Computed values

formula  space group  system  functional  calculated widest gap near the Fermi level [eV]  calculated gap between filled and empty levels [eV]
Sc3In2AlN6  P2/m  C substituting for N (next to 4 In and 2 Sc), 8.33% C  DFT (LDA)  0.475  0.000
ScBi3O6  P21/c  -  r²SCAN0  4.391  4.391